Relaxed structures from a DFT study of As on O's site at the perfect basal screw dislocation in ZnO (P63mc)

They can include metastable forms and reference structures, such as a clean host or a free molecule. Learned potentials proposed many of the starting structures, and made any amorphous part.

The host after the guest has left (288 O and 288 Zn atoms), relaxed in r2SCAN:
576
Lattice="16.8602 -15.5683 1.6174 16.7856 15.5684 -1.618 0 0 12.941" pbc="T T T"
O 23.575 7.447 -0.679
Zn 10.484 8.077 -0.653
O 12.35 7.461 -0.467
Zn 21.718 8.089 -0.483
O 21.72 10.069 -0.469
Zn 12.353 10.676 -0.48
O 21.715 4.879 -0.383
Zn 12.359 5.486 -0.396
O 17.967 7.475 -0.387
Zn 16.097 8.092 -0.381
O 16.1 10.067 -0.386
Zn 17.968 10.69 -0.381
O 16.104 4.873 -0.302
Zn 17.97 5.5 -0.299
O 17.964 12.666 -0.303
Zn 16.094 13.284 -0.296
O 12.337 2.267 -0.184
Zn 21.7 2.907 -0.208
O 17.959 2.28 -0.132
Zn 16.093 2.901 -0.126
O 16.138 -0.312 0.131
Zn 18.005 0.313 0.125
O 21.76 -0.308 0.187
Zn 12.384 0.306 0.195
O 3.931 2.277 0.208
Zn 30.108 2.898 0.185
O 18.001 -2.902 0.305
Zn 16.131 -2.285 0.298
Zn 23.603 0.343 0.333
O 12.387 -2.918 0.383
Zn 21.749 -2.283 0.398
O 10.539 -0.314 0.413
O 26.31 2.235 0.367
Zn 7.712 2.854 0.46
O 23.612 -2.89 0.61
Zn 10.53 -2.278 0.582
O 7.712 4.832 0.588
Zn 26.371 5.465 0.613
O 10.527 -5.512 0.677
Zn 23.618 -4.869 0.654
O 27.35 -5.513 0.942
Zn 24.514 8.08 0.94
Zn 6.795 -4.868 0.965
O 6.789 -2.889 1.009
Zn 27.353 -2.279 1.037
O 24.536 4.832 1.031
Zn 9.547 5.464 1.006
O 9.544 7.444 0.966
O 20.773 7.477 1.134
O 13.295 10.059 1.136
Zn 20.777 10.688 1.149
O 29.21 -2.918 1.236
Zn 4.926 -2.282 1.223
O 27.362 -0.314 1.208
Zn 24.536 2.855 1.16
O 13.301 4.865 1.221
Zn 20.775 5.503 1.234
O 15.16 7.468 1.236
Zn 13.291 8.084 1.15
Zn 18.905 8.095 1.232
O 18.908 10.072 1.236
Zn 15.16 10.685 1.232
Zn 6.781 0.342 1.29
O 9.486 2.234 1.254
O 18.909 4.88 1.319
Zn 15.166 5.493 1.315
O 15.157 12.66 1.32
Zn 18.903 13.286 1.317
O 4.937 -0.308 1.433
Zn 29.207 0.306 1.425
O 20.755 2.277 1.413
Zn 13.286 2.897 1.435
O 32.961 -0.312 1.489
Zn 1.182 0.313 1.495
O 15.151 2.277 1.492
Zn 18.897 2.907 1.485
O 15.188 -13.291 1.746
O 18.949 -0.309 1.746
Zn 15.195 0.308 1.747
Zn 18.932 -12.661 1.752
O 13.333 -0.318 1.817
Zn 20.813 0.326 1.798
O 29.16 2.267 1.804
Zn 4.876 2.907 1.828
O 18.945 -10.688 1.918
Zn 15.202 -10.074 1.922
O 15.194 -2.909 1.918
Zn 18.94 -2.282 1.921
O 13.337 -10.703 2.016
Zn 20.811 -10.066 2.002
O 15.197 -8.099 2
Zn 18.943 -7.473 2.005
O 18.945 -5.497 2.002
Zn 15.198 -4.883 2.004
O 20.807 -2.902 2.018
Zn 13.325 -2.288 1.998
O 24.616 -0.288 1.99
Zn 9.55 0.322 2.02
Zn 27.306 2.885 1.983
O 20.81 -8.092 2.102
Zn 13.328 -7.484 2.086
O 13.332 -5.509 2.1
Zn 20.814 -4.88 2.088
O 6.707 2.242 2.052
O 9.573 -2.902 2.203
Zn 24.566 -2.261 2.221
O 27.327 4.846 2.231
Zn 6.76 5.467 2.209
O 9.581 -8.124 2.271
Zn 24.552 -7.488 2.296
O 24.556 -5.508 2.272
Zn 9.586 -4.878 2.292
O 7.733 -5.508 2.582
Zn 26.41 -4.879 2.562
Zn 7.742 -2.26 2.634
O 10.504 4.845 2.624
Zn 23.584 5.467 2.645
O 23.575 7.447 2.557
Zn 10.484 8.078 2.582
O 26.397 -2.902 2.651
O 3.984 -2.902 2.838
Zn 26.373 0.322 2.836
O 23.531 2.241 2.803
Zn 12.359 5.487 2.839
O 12.35 7.461 2.768
O 17.967 7.475 2.849
Zn 21.718 8.09 2.752
O 16.1 10.067 2.849
O 21.72 10.069 2.766
Zn 12.353 10.677 2.755
Zn 30.148 -2.289 2.856
O 7.791 -0.286 2.865
Zn 10.482 2.884 2.872
O 16.104 4.873 2.933
O 21.715 4.879 2.852
Zn 17.97 5.5 2.936
Zn 16.097 8.092 2.854
Zn 17.968 10.69 2.855
O 17.963 12.666 2.933
Zn 16.093 13.284 2.939
O 30.156 -0.318 3.038
Zn 21.7 2.907 3.028
O 2.126 -0.309 3.11
Zn 3.989 0.326 3.058
Zn 32.017 0.308 3.108
O 12.337 2.267 3.051
O 17.959 2.28 3.103
Zn 16.093 2.901 3.109
O 17.995 -13.288 3.369
Zn 16.129 -12.667 3.364
O 16.138 -0.312 3.367
O 21.761 -0.308 3.422
Zn 12.384 0.306 3.43
Zn 18.005 0.313 3.361
O 3.931 2.277 3.443
Zn 30.108 2.898 3.42
O 16.14 -10.695 3.54
Zn 18.006 -10.067 3.536
O 18.001 -2.902 3.54
Zn 16.131 -2.285 3.534
O 21.751 -10.689 3.619
Zn 12.396 -10.081 3.634
O 18.004 -8.093 3.624
Zn 16.134 -7.476 3.617
O 16.137 -5.501 3.623
Zn 18.006 -4.878 3.618
O 12.387 -2.917 3.618
Zn 21.749 -2.283 3.633
O 10.539 -0.314 3.648
Zn 23.605 0.341 3.565
O 26.31 2.234 3.602
O 12.386 -8.106 3.704
Zn 21.756 -7.479 3.719
O 21.757 -5.5 3.706
Zn 12.39 -4.891 3.716
Zn 7.712 2.855 3.696
O 23.612 -2.889 3.846
Zn 10.53 -2.278 3.817
O 7.712 4.832 3.823
Zn 26.37 5.465 3.849
O 23.612 -8.121 3.915
Zn 10.521 -7.49 3.89
O 10.527 -5.512 3.912
Zn 23.618 -4.869 3.889
O 27.35 -5.512 4.177
Zn 6.795 -4.868 4.2
O 6.789 -2.889 4.245
Zn 9.547 5.465 4.242
O 9.544 7.444 4.201
Zn 24.514 8.081 4.176
Zn 27.353 -2.279 4.273
O 24.535 4.832 4.267
O 27.362 -0.314 4.443
Zn 24.535 2.855 4.395
O 20.772 7.477 4.369
Zn 13.291 8.084 4.386
O 13.295 10.059 4.371
Zn 20.777 10.689 4.384
O 29.21 -2.918 4.472
Zn 4.926 -2.282 4.458
Zn 6.781 0.342 4.525
O 9.486 2.235 4.489
O 13.301 4.865 4.457
Zn 20.774 5.503 4.47
O 15.16 7.469 4.471
Zn 18.905 8.095 4.467
O 18.908 10.072 4.471
Zn 15.16 10.685 4.468
O 20.755 2.277 4.648
O 18.908 4.88 4.554
Zn 15.166 5.493 4.551
O 15.157 12.66 4.555
Zn 18.902 13.286 4.552
O 4.937 -0.308 4.668
O 32.96 -0.312 4.724
Zn 1.181 0.313 4.73
Zn 29.207 0.306 4.66
O 15.151 2.277 4.727
Zn 13.286 2.898 4.67
Zn 18.896 2.908 4.72
O 15.188 -13.291 4.981
Zn 18.932 -12.661 4.988
O 18.95 -0.309 4.981
Zn 15.195 0.308 4.982
Zn 20.813 0.326 5.032
O 29.16 2.267 5.039
O 13.333 -0.318 5.052
Zn 4.876 2.907 5.063
O 18.945 -10.688 5.153
Zn 15.202 -10.074 5.157
Zn 20.811 -10.065 5.237
O 15.197 -8.099 5.235
Zn 18.942 -7.473 5.24
O 18.945 -5.497 5.237
Zn 15.198 -4.883 5.239
O 15.194 -2.908 5.153
Zn 13.325 -2.288 5.233
Zn 18.94 -2.282 5.156
O 24.616 -0.287 5.225
Zn 27.305 2.885 5.219
O 13.337 -10.702 5.252
O 20.81 -8.091 5.338
Zn 13.328 -7.484 5.321
O 13.332 -5.509 5.336
Zn 20.814 -4.88 5.323
O 20.807 -2.902 5.253
Zn 9.55 0.322 5.255
O 6.707 2.242 5.287
O 9.573 -2.901 5.438
Zn 6.76 5.467 5.445
O 9.581 -8.124 5.507
Zn 24.551 -7.488 5.531
O 24.556 -5.508 5.508
Zn 9.586 -4.878 5.527
Zn 24.566 -2.261 5.457
O 27.327 4.846 5.466
O 7.732 -5.507 5.817
Zn 26.41 -4.879 5.798
O 23.575 7.447 5.792
Zn 10.484 8.078 5.817
O 26.397 -2.902 5.886
Zn 7.742 -2.26 5.869
O 10.504 4.845 5.859
Zn 23.584 5.467 5.88
O 23.531 2.241 6.039
O 12.35 7.462 6.003
Zn 21.718 8.09 5.988
O 21.719 10.069 6.001
Zn 12.353 10.677 5.991
O 3.984 -2.902 6.073
Zn 30.148 -2.289 6.092
O 7.791 -0.286 6.101
Zn 26.373 0.322 6.071
Zn 10.482 2.884 6.107
O 21.715 4.879 6.088
Zn 12.359 5.487 6.074
O 17.967 7.475 6.084
Zn 16.097 8.092 6.089
O 16.1 10.067 6.084
Zn 17.968 10.691 6.09
O 16.104 4.873 6.168
Zn 17.97 5.5 6.172
O 17.963 12.666 6.168
Zn 16.093 13.284 6.174
O 2.125 -0.309 6.345
O 30.156 -0.318 6.274
Zn 3.989 0.326 6.294
Zn 32.017 0.308 6.343
O 12.337 2.267 6.286
O 17.959 2.28 6.339
Zn 16.093 2.901 6.345
Zn 21.7 2.907 6.263
O 17.995 -13.288 6.604
Zn 16.129 -12.667 6.599
O 16.138 -0.312 6.602
Zn 18.005 0.313 6.596
O 21.761 -0.308 6.658
Zn 12.384 0.306 6.666
O 3.931 2.277 6.678
Zn 30.108 2.898 6.655
O 16.14 -10.695 6.775
Zn 18.006 -10.067 6.771
O 18.001 -2.902 6.776
Zn 16.131 -2.285 6.769
Zn 23.605 0.341 6.8
O 26.31 2.234 6.837
O 21.751 -10.689 6.855
Zn 12.396 -10.081 6.869
O 12.386 -8.106 6.939
O 18.004 -8.093 6.859
Zn 16.134 -7.476 6.852
O 16.137 -5.501 6.858
O 21.757 -5.5 6.942
Zn 18.006 -4.878 6.854
O 12.387 -2.917 6.853
Zn 21.749 -2.283 6.869
O 10.539 -0.314 6.883
Zn 7.712 2.854 6.931
Zn 21.756 -7.479 6.954
Zn 12.39 -4.891 6.951
Zn 10.521 -7.49 7.126
O 10.527 -5.511 7.148
Zn 23.618 -4.869 7.125
O 23.612 -2.889 7.081
Zn 10.53 -2.278 7.052
O 7.712 4.832 7.058
Zn 26.37 5.465 7.084
O 23.612 -8.121 7.15
O 27.35 -5.512 7.413
Zn 6.795 -4.868 7.436
O 9.544 7.444 7.436
Zn 24.514 8.081 7.411
O 6.789 -2.888 7.48
Zn 27.353 -2.279 7.508
O 24.535 4.832 7.502
Zn 9.547 5.465 7.477
Zn 24.535 2.855 7.63
O 20.772 7.477 7.604
Zn 13.291 8.084 7.621
O 13.295 10.059 7.606
Zn 20.777 10.689 7.62
O 29.21 -2.918 7.707
Zn 4.926 -2.282 7.694
O 27.362 -0.314 7.679
O 9.486 2.234 7.724
O 13.301 4.865 7.692
Zn 20.774 5.503 7.705
O 15.16 7.468 7.707
Zn 18.905 8.096 7.702
O 18.908 10.072 7.706
Zn 15.16 10.685 7.703
Zn 6.781 0.342 7.76
O 18.908 4.88 7.789
Zn 15.166 5.493 7.786
O 15.157 12.66 7.79
Zn 18.902 13.286 7.787
O 4.937 -0.308 7.904
Zn 29.207 0.306 7.895
O 20.755 2.277 7.883
Zn 13.286 2.897 7.906
O 32.96 -0.312 7.959
Zn 1.181 0.313 7.965
O 15.151 2.277 7.962
Zn 18.896 2.908 7.955
O 15.188 -13.291 8.217
Zn 18.932 -12.661 8.223
O 18.949 -0.309 8.216
Zn 15.195 0.308 8.217
O 13.333 -0.318 8.287
Zn 20.813 0.326 8.268
O 29.16 2.267 8.275
Zn 4.876 2.907 8.299
O 18.945 -10.688 8.389
Zn 15.202 -10.074 8.392
O 15.194 -2.908 8.388
Zn 18.94 -2.282 8.391
O 13.337 -10.703 8.487
Zn 20.811 -10.066 8.473
O 15.197 -8.099 8.47
Zn 18.942 -7.473 8.476
O 18.945 -5.497 8.472
Zn 15.198 -4.883 8.475
O 20.807 -2.902 8.489
Zn 13.325 -2.288 8.468
O 24.615 -0.287 8.46
Zn 9.55 0.322 8.491
O 6.707 2.242 8.522
Zn 27.305 2.884 8.454
O 20.81 -8.091 8.573
Zn 13.328 -7.484 8.557
O 13.332 -5.509 8.571
Zn 20.814 -4.88 8.559
O 9.581 -8.124 8.742
O 24.555 -5.508 8.743
O 9.573 -2.901 8.673
Zn 24.566 -2.261 8.692
O 27.327 4.845 8.701
Zn 6.76 5.466 8.68
Zn 24.551 -7.488 8.767
Zn 9.586 -4.878 8.763
Zn 26.41 -4.879 9.033
O 23.575 7.447 9.027
O 7.732 -5.507 9.053
O 26.397 -2.902 9.122
Zn 7.742 -2.26 9.104
O 10.504 4.845 9.095
Zn 23.584 5.467 9.115
Zn 10.484 8.077 9.052
O 12.35 7.461 9.238
Zn 21.718 8.09 9.223
O 21.719 10.069 9.236
Zn 12.353 10.676 9.226
O 3.984 -2.902 9.309
Zn 30.148 -2.289 9.327
O 7.791 -0.286 9.336
Zn 26.373 0.321 9.307
O 23.531 2.242 9.274
Zn 10.482 2.884 9.343
O 21.715 4.879 9.323
Zn 12.359 5.486 9.31
O 17.967 7.475 9.319
Zn 16.097 8.092 9.324
O 16.1 10.067 9.319
Zn 17.968 10.69 9.325
O 16.104 4.873 9.403
Zn 17.97 5.5 9.407
O 17.964 12.666 9.403
Zn 16.094 13.284 9.41
O 30.155 -0.318 9.509
Zn 3.989 0.326 9.529
O 12.337 2.267 9.522
Zn 21.7 2.907 9.498
O 2.126 -0.309 9.58
Zn 32.017 0.308 9.579
O 17.959 2.28 9.574
Zn 16.093 2.901 9.58
O 17.995 -13.288 9.84
Zn 16.129 -12.667 9.834
O 16.138 -0.312 9.837
Zn 18.005 0.313 9.831
O 21.761 -0.308 9.893
Zn 12.384 0.306 9.901
O 3.931 2.277 9.914
Zn 30.108 2.898 9.89
O 16.14 -10.695 10.01
Zn 18.006 -10.068 10.006
O 18.001 -2.902 10.011
Zn 16.131 -2.285 10.004
Zn 23.605 0.341 10.036
O 21.751 -10.689 10.09
Zn 12.396 -10.081 10.104
O 18.004 -8.093 10.094
Zn 16.134 -7.476 10.088
O 16.137 -5.501 10.094
Zn 18.005 -4.878 10.089
O 12.387 -2.917 10.088
Zn 21.749 -2.283 10.104
O 10.539 -0.314 10.118
O 26.309 2.234 10.072
O 12.386 -8.106 10.174
Zn 21.756 -7.479 10.19
O 21.757 -5.5 10.177
Zn 12.39 -4.891 10.187
Zn 7.712 2.854 10.166
O 23.612 -2.889 10.317
Zn 10.53 -2.278 10.287
O 7.712 4.832 10.294
Zn 26.37 5.465 10.319
O 23.612 -8.122 10.385
Zn 10.521 -7.49 10.361
O 10.527 -5.511 10.383
Zn 23.618 -4.869 10.36
O 27.35 -5.513 10.648
Zn 24.514 8.081 10.646
Zn 6.795 -4.868 10.671
O 6.789 -2.888 10.715
Zn 27.353 -2.279 10.744
O 24.536 4.832 10.737
Zn 9.547 5.464 10.712
O 9.544 7.443 10.671
O 20.773 7.477 10.84
O 13.295 10.059 10.842
O 29.21 -2.918 10.942
Zn 4.926 -2.282 10.929
O 27.361 -0.314 10.915
Zn 24.535 2.854 10.866
O 13.301 4.865 10.927
Zn 20.775 5.503 10.94
O 15.16 7.468 10.942
Zn 13.291 8.084 10.856
Zn 18.905 8.095 10.938
O 18.908 10.072 10.942
Zn 15.16 10.685 10.938
Zn 20.777 10.688 10.855
Zn 6.781 0.342 10.995
O 9.486 2.234 10.959
O 18.909 4.88 11.024
Zn 15.166 5.493 11.021
O 15.157 12.66 11.025
Zn 18.903 13.286 11.023
O 4.937 -0.308 11.139
Zn 29.207 0.306 11.131
O 20.755 2.277 11.118
Zn 13.286 2.897 11.141
O 32.96 -0.312 11.194
Zn 1.182 0.313 11.2
O 15.151 2.277 11.197
Zn 18.896 2.907 11.191
O 15.188 -13.291 11.452
Zn 18.932 -12.661 11.458
O 13.333 -0.318 11.523
O 18.949 -0.309 11.451
Zn 15.195 0.308 11.453
Zn 20.813 0.326 11.503
O 29.16 2.267 11.51
Zn 4.876 2.907 11.534
O 18.945 -10.688 11.624
Zn 15.202 -10.074 11.628
O 15.194 -2.909 11.624
Zn 18.94 -2.282 11.627
O 13.337 -10.703 11.722
Zn 20.811 -10.066 11.708
O 15.197 -8.099 11.706
Zn 18.942 -7.473 11.711
O 18.945 -5.497 11.707
Zn 15.197 -4.883 11.71
O 20.807 -2.902 11.724
Zn 13.325 -2.288 11.704
O 24.614 -0.284 11.698
Zn 9.55 0.322 11.726
Zn 27.306 2.884 11.689
O 20.81 -8.092 11.808
Zn 13.328 -7.484 11.792
O 13.332 -5.509 11.806
Zn 20.814 -4.88 11.794
O 6.707 2.242 11.757
O 9.573 -2.901 11.909
Zn 24.566 -2.258 11.927
O 27.327 4.845 11.936
Zn 6.76 5.466 11.915
O 9.581 -8.124 11.977
Zn 24.551 -7.489 12.002
O 24.556 -5.509 11.978
Zn 9.586 -4.878 11.998
O 7.733 -5.507 12.288
Zn 26.409 -4.88 12.268
Zn 7.742 -2.26 12.339
O 10.504 4.845 12.33
O 26.395 -2.903 12.357
Zn 23.584 5.467 12.351
O 3.984 -2.902 12.544
Zn 26.371 0.322 12.542
O 23.531 2.242 12.51
Zn 30.148 -2.289 12.562
O 7.791 -0.286 12.571
Zn 10.482 2.884 12.578
O 30.156 -0.318 12.744
O 2.126 -0.309 12.815
Zn 3.989 0.326 12.764
Zn 32.017 0.308 12.814
O 17.995 -13.288 13.075
Zn 16.129 -12.667 13.069
O 16.14 -10.695 13.245
Zn 18.006 -10.068 13.242
O 21.751 -10.689 13.325
Zn 12.396 -10.081 13.34
O 18.004 -8.093 13.329
Zn 16.134 -7.476 13.323
O 16.137 -5.501 13.329
Zn 18.005 -4.878 13.324
O 12.386 -8.106 13.409
Zn 21.756 -7.479 13.425
O 21.757 -5.5 13.412
Zn 12.39 -4.891 13.422
O 23.612 -8.122 13.621
Zn 10.521 -7.49 13.596
